First-principles data

Calculations on the gas-phase dissociation ScEt2(NH2)⁻ (rearranged) → ScEt(NH2)⁻ + C2H5 with ωB97M-V//ωB97X-D3(BJ) (remark: not checked against measurements) yield a 0 K dissociation energy of 2.37 eV.

Calculations on a surface Mo atom (bonded to 10 Mo, and to 2 C of the adsorbate; 0.1 Å above the adsorbate-free surface's top heavy atom; one of 2 alike) beside intact adsorbed Pt(MeCp)Me3 on bare Mo(110) slab (θ = 0.89 nm⁻²) with PBEsol ΔSCF on r2SCAN+rVV10 geometries (remark: its lab check passed, but had no case like this; partly dissociated, with a bond stretched by over 18%) yield a ΔEB(Mo 3d5/2) relative to the substrate line of -0.16 eV.

Calculations on Zn diffusion along the Cu(111)/O-terminated α-quartz SiO2(0001) coincidence interface (near-coincidence 4:1 cell, rotated through 0°, SiO2 layer under 2.8% and 2.8% in-plane strain) with DFT-PBEsol (remark: the same calculation in r2SCAN missed its lab check; an idealized interface) yield a Zn–V pair migration energy along [-101] (Cu sites) of 1.74 eV and a Zn–V pair migration energy along [1-21] (Cu sites) of 1.74 eV.

Calculations on a Ga atom (bonded to 4 O; 2.84 Å from the defect) at interstitial H (charge +1; as a hydroxyl; nearest metals Ga at 2.3 Å, Zn at 2.3 Å, Ga at 2.6 Å, Ga at 2.7 Å and Ga at 2.8 Å) in amorphous GaZnO_x (Ga/Zn = 5/1) with DFT-r2SCAN (remark: not checked against measurements; a learned potential made the glass; includes a lasting rearrangement of the glass; without the cell's charged background, about 0.2 eV higher per unit of positive charge; with the core hole its sign may differ) yield an initial-state Ga 1s core-level binding energy shift relative to the Ga average in the defect-free film of -0.18 eV and a change in the atom's initial-state Ga 1s binding energy on introducing the defect of -0.16 eV.

Calculations on Co on the Y site in rhombohedral yttrium oxide fluoride (#166) with r2SCAN with HSE06 band edges (remark: a further charge may be stable; this method missed its lab check) yield a highest stable charge state of 1 e.

Calculations on a single H trapped at an O vacancy in amorphous Ga–Zn–O with an Ga:Zn cation ratio of 1:2 (q = 0, d(H–Ga) = 1.60 Å, d(H–Zn) = 1.82 Å, d_min(H···O) = 2.64 Å) with DFT-r2SCAN (remark: a learned potential made the glass) yield a net charge on H by Bader partitioning of -0.44 e.

Calculations on interstitial Li at the Ga-core 90° Lomer dislocation in cubic gallium monoarsenide (GaAs) (#216) (Burgers vector 1/2⟨110⟩, line along ⟨110⟩, glide plane (001), core structure: 5/7 ring, one defect per 16.0 Å of line) with HSE06 on r2SCAN geometries (remark: not checked against measurements; the crystal between the cell's cores is strongly sheared) yield a most stable charge state at the dislocation core with the Fermi level 47% of the way up the gap of 1 e and a lowest-formation-energy charge state in the bulk crystal, EF − EV = 47% of Eg of 1 e.

With HSE06 on r2SCAN geometries, we obtain for a Ga atom (bonded to 4 O; 3.00 Å from the defect) at interstitial H (charge +1; as a hydroxyl; nearest metals Ga at 2.4 Å, Ga at 2.4 Å, In at 2.8 Å, In at 2.9 Å and Ga at 3.0 Å) in amorphous In-Ga oxide (In:Ga = 1:1) (remark: such values missed their lab check; a learned potential made the glass; includes a lasting rearrangement of the glass) a ⁷¹Ga quadrupolar coupling constant C_Q of 18.8 MHz.

With ωB97X-D3(BJ), we obtain for the transition state of the gas-phase protolysis SiH(N(CH3)2)3 + PH3 → CH3N(CH3)Si(N(CH3)2)(PH2)N(CH3)CH3 + H2 (singlet PES) a magnitude of the imaginary vibrational frequency of 1257 cm-1, a length of the additional Si-H bond between the two reactants of 1.69 Å, a Mayer bond order for the additional inter-reactant Si-H bond of 0.25, a length of the additional H-P bond between the two reactants of 2.83 Å, a Mayer bond order for the additional inter-reactant H-P bond of 0.13 and a Hirshfeld charge of the first reactant fragment of 0.12 e.

Calculations on a free-standing 1.09 nm thick (111) film of Nb3Al (Pm-3n) (15 atomic layers, both faces Al-terminated) with PBEsol on rescaled r2SCAN geometries (remark: not checked against measurements) yield an energy per atom relative to the bulk crystal at 0 K (excess atoms referenced to Al metal) of 0.404 eV per atom and an E_excess/A_nominal at 0 K (surplus atoms vs. metallic Al) of 2.04 J/m².

With DFT-r2SCAN, we obtain for the recoil ejection of Mo from the surface of monolayer of MoS2, with one top S in 16 missing (1.40 nm² slab at 0 K, Mo launched along the outward normal from 1.55 Å below the top atom, 6 bonds to substrate S) a mean molybdenum-sulfur bond length to the surface before the kick of 2.41 Å, a net atomic charge from Bader analysis of the Mo atom about to be kicked of 1.13 e and a mean Bader charge on the bonded S neighbors before the kick of -0.56 e.

With r2SCAN molecular dynamics, we obtain for one impact of a neutral 5 eV Cl atom on a-SiO2 with 1.4 free OH/nm² (incident along the normal, aimed at a point 0.1 Å from the highest Si atom, on a line that passes 1.28 Å from O at the top and 1.96 Å from H 0.1 Å above the top, slab at 0 K, depths below the host's highest atom, negative above it) (remark: the total energy wasn't well conserved; one trajectory, not a mean; a learned potential made the glass) an increase in potential energy at t = 118.3 fs of 2.76 eV, an increase in potential energy at t = 158.6 fs of 2.24 eV, an increase in potential energy at t = 239.6 fs of 1.85 eV, an increase in potential energy at t = 280.1 fs of 1.78 eV, an increase in potential energy at t = 320.6 fs of 1.54 eV and an increase in potential energy at t = 401.6 fs of 1.48 eV.